Formula & Symmetry & Case & Theory & Result \\
\hline
CoO$_{2}$ & P$\bar{4}$m2, #115 & - & r2SCAN+U & theoretical minimum direct band gap 0.97 eV \\
hexagonal LaPO$_{4}$ & - & - & PBE & net spin moment 0.0 μB per atom \\
LiScFe$_{2}$P$_{2}$ & Pmn2$_{1}$, #31 & - & r2SCAN & ρ 4.47 g/cm^3; decomposition energy ΔE$_{d}$ (compound minus competing phases) 64 meV per atom; atomization energy per atom 4.42 eV per atom; N(E$_{F}$) 0.33 per eV per atom \\
KSc2PS2 & R-3m & - & HSE06 & theoretical E$_{gap}$ 1.1 eV \\
Mo$_{2}$Mn$_{4}$ZnAl & R$\bar{3}$m, #166 & - & r2SCAN & mean atomic volume 14 Å3/atom \\
Ba3Ho2O6 & R-3c & - & HSE06 & E$_{f}$ -3.1 eV per atom \\
Li4ZrTiO6 & C2/m & - & G0W0 with the Bethe-Salpeter equation (from r2SCAN) & lowest direct excitonic transition energy from G₀W₀ and the Bethe–Salpeter equation 4.23 eV; theoretical excitonic binding energy entering the optical bandgap 0.81 eV \\
NaMnF$_{3}$ & Pm$\bar{3}$m, #221 & - & r2SCAN+U & net spin moment 0.0 μB per atom \\
Y(BH$_{4}$)Br$_{2}$ & I222, #23 & - & r2SCAN+rVV10 & net spin moment 0.0 μB per atom \\
NaCaCd$_{4}$ & F$\bar{4}$3m, #216 & - & r2SCAN & mean atomic volume 25 Å3/atom \\
CsFe$_{2}$O$_{4}$ & I$\bar{4}$, #82 & - & r2SCAN & theoretical minimum direct band gap 0.51 eV \\
ThCH & C2/m & - & r2SCAN & bulk modulus B 104 GPa \\
Nb$_{2}$W$_{7}$S & P4/nmm, #129 & - & r2SCAN+rVV10 & ρ 15.49 g/cm^3; decomposition energy ΔE$_{d}$ (compound minus competing phases) 49 meV per atom; atomization energy per atom 7.75 eV per atom; N(E$_{F}$) 0.45 per eV per atom \\
W2Br3Cl3 & P-62m & - & HSE06+D3 & net spin moment 0.0 μB per atom \\
LiBiO2 & P4/nmm & - & HSE06 & theoretical minimum direct band gap 1.68 eV \\
MnVO$_{3}$F$_{3}$ & R3, #146 & - & r2SCAN+U & shear elastic modulus 61.1 GPa; E-modulus 138 GPa \\
Ti$_{6}$PtZnN$_{2}$ & Fm$\bar{3}$m, #225 & - & r2SCAN & largest site-resolved magnetic moment 0.10 μB; magnetization 0.08 T; magnitude of the spin polarisation of the Fermi-level density of states 43 %; magnetic energy difference ΔE = E$_{other}$ − E$_{FM}$ (lowest-energy other order) 1 meV per magnetic atom \\
Li$_{6}$PN & P$\bar{6}$m2, #187 & - & a learned potential, on a structure that the potential relaxed and DFT didn't & equilibrium volume V$_{0}$ from ML force field relaxation only (no DFT relaxation) 11.57 Å3/atom; formation energy from a machine-learning potential on its own relaxed structure without DFT relaxation -0.525 eV per atom; machine-learned force field energy above the hull of competing phases (MLFF-optimised geometry, not optimised by DFT) 104 meV per atom \\
Mn2PdSn & F-43m & - & PBE & mean atomic volume 16 Å3/atom \\
Tm$_{2}$TaOs$_{3}$ & P6$_{3}$/mmc, #194 & non-spin-polarized & PBE & mean atomic volume 19 Å3/atom \\
MgPb$_{5}$ & R$\bar{3}$, #148 & - & r2SCAN & E$_{f}$ 0.0 eV per atom \\
DyPdIn & P$\bar{6}$2m, #189 & - & PBE & mean atomic volume 22 Å3/atom \\
CrWO3(OH)3 & R3 & - & r2SCAN & ρ 5.29 g/cm^3; decomposition energy ΔE$_{d}$ (compound minus competing phases) 30 meV per atom; atomization energy per atom 5.03 eV per atom \\
TlMoBr$_{2}$Cl$_{4}$ & C2, #5 & - & r2SCAN+U+rVV10 & net spin moment 0.0 μB per atom \\
Ba$_{2}$Bi$_{2}$O$_{5}$ & P2$_{1}$/m, #11 & - & PBE & ρ 6.37 g/cm^3; decomposition energy ΔE$_{d}$ (compound minus competing phases) -56 meV per atom; atomization energy per atom 4.65 eV per atom \\
Cs$_{3}$Ag$_{3}$F$_{13}$ & P$\bar{1}$, #2 & - & r2SCAN+rVV10 & E$_{f}$ -1.9 eV per atom \\
α-AlPO$_{4}$ & - & - & DD-r2SCANH & minimum direct energy gap less the fundamental gap with the dielectric-dependent hybrid DD-r²SCANH 0.09 eV \\
Ca2GdMg2 & I4/mmm & - & PBE & net spin moment 0.0 μB per atom \\
WMn5B4 & P41212 & - & r2SCAN & net spin moment 1.0 μB per atom \\
V$_{9}$O$_{8}$F$_{2}$ & R$\bar{3}$m, #166 & - & r2SCAN+rVV10 & mean atomic volume 10 Å3/atom \\
K4PdSn4 & F-43m & - & PBE & ρ 4.05 g/cm^3; decomposition energy ΔE$_{d}$ (compound minus competing phases) 193 meV per atom; atomization energy per atom 2.37 eV per atom; N(E$_{F}$) 0.13 per eV per atom \\
fcc Fe$_{23}$B$_{6}$ & - & - & r2SCAN & E$_{f}$ -0.1 eV per atom \\